Simulation summary

| Crystal | Symmetry | Theory | Result |
|---|---|---|---|
| Sc-Mg compound ScMg3 | #123 | r2SCAN | imaginary part of the interband dielectric function at 3 eV 10; imaginary part of the interband dielectric function at 5 eV 3.7 |
| HfSiSe | #129 | r2SCAN | imaginary part of the interband dielectric function at 3 eV 11; imaginary part of the interband dielectric function at 5 eV 11 |
| copper manganese sulfide (CuMn4S8) | #216 | r2SCAN | imaginary part of the interband dielectric function at 0.5 eV 6.8; imaginary part of the interband dielectric function at 0.75 eV 9.8; imaginary part of the interband dielectric function at 1 eV 13; imaginary part of the interband dielectric function at 1.25 eV 14; imaginary part of the interband dielectric function at 1.5 eV 16; imaginary part of the interband dielectric function at 2 eV 12 |
| barium gold aluminum silicide (Ba2Au2Al6Si3) | #107 | r2SCAN | imaginary part of the interband dielectric function at 3 eV 18; imaginary part of the interband dielectric function at 5 eV 7.4 |